Calculations on YScB₄ (space group Pmmm, no. 47) (1 + 1 superlattice) with r2SCAN yield an average nearest-neighbor distance around Y (CN = 12) of 2.652 Å.